Calculated properties

detailed balance with unit sticking on optB88-vdW//rev-vdW-DF2 run on Al(CH3CH(CH2)CH3)I2 adsorbed on Al/Cu-terminated θ-CuAl2(101) (remark: the same calculation in rev-vdW-DF2 missed its lab check on binding energies; some starts fell apart, so it may be short-lived) finished: log10 of the desorption rate constant in s⁻¹ (200 °C) = -2.6, log10 of the desorption rate constant in s⁻¹ (300 °C) = 0.9, log10 of the desorption rate constant in s⁻¹ (400 °C) = 3.4
detailed balance with unit sticking on rev-vdW-DF2 run on Al(CH3)3 adsorbate on Al/Cu-terminated η2-CuAl(001) slab (axes b < c < a) (remark: this method missed its lab check on binding energies) finished: log10 of the desorption rate constant in s⁻¹ (200 °C) = 5.7, log10 of the desorption rate constant in s⁻¹ (300 °C) = 7.9, log10 of the desorption rate constant in s⁻¹ (400 °C) = 9.4
detailed balance with unit sticking on RPBE//rev-vdW-DF2 run on CH3CHCHC(CH3)O surface species on a NiAl(100) slab with aluminum termination (remark: the same calculation in rev-vdW-DF2 missed its lab check on binding energies) finished: log10 of the desorption rate constant in s⁻¹ (200 °C) = -2.8, log10 of the desorption rate constant in s⁻¹ (300 °C) = 1.0, log10 of the desorption rate constant in s⁻¹ (400 °C) = 3.6
detailed balance with unit sticking on r2SCAN+rVV10//rev-vdW-DF2 run on CH3CHCH2 on Al-terminated D0₂₃-ZrAl3(110) (remark: the same calculation in rev-vdW-DF2 missed its lab check on binding energies) finished: log10 of the desorption rate constant in s⁻¹ (200 °C) = 7.6, log10 of the desorption rate constant in s⁻¹ (300 °C) = 9.2, log10 of the desorption rate constant in s⁻¹ (400 °C) = 10.4
detailed balance with unit sticking on RPBE//rev-vdW-DF2 run on Al(CH3)3/RuAl(110) with mixed Al/Ru termination (remark: the same calculation in rev-vdW-DF2 missed its lab check on binding energies) finished: log10 of the desorption rate constant in s⁻¹ (200 °C) = 11.3, log10 of the desorption rate constant in s⁻¹ (300 °C) = 12.5, log10 of the desorption rate constant in s⁻¹ (400 °C) = 13.3
detailed balance with unit sticking on r2SCAN+rVV10//rev-vdW-DF2 run on SiHCl3 adsorbed on Si-terminated ZrSi2(021) (axes c < a < b) (remark: the same calculation in rev-vdW-DF2 missed its lab check on binding energies) finished: log10 of the desorption rate constant in s⁻¹ (200 °C) = 12.3, log10 of the desorption rate constant in s⁻¹ (300 °C) = 12.8, log10 of the desorption rate constant in s⁻¹ (400 °C) = 13.2